Calculated properties

[Pt(NO3)2(H2O)2](aq), square planar, singlet, ligand bound by 2 O; ligand, in any protonation state: nitrate | ωB97M-V/SMD//B3LYP-D4 with no outer waters | Pt charge in Knizia's intrinsic atomic orbital scheme: 0.94 e | mean intrinsic atomic orbital (IAO) charge per NO3 ligand: -0.66 e | mean net charge per inner-sphere water molecule in the intrinsic atomic orbital basis: 0.19 e | partial charge on the most positive H atom from intrinsic atomic orbital analysis: 0.452 e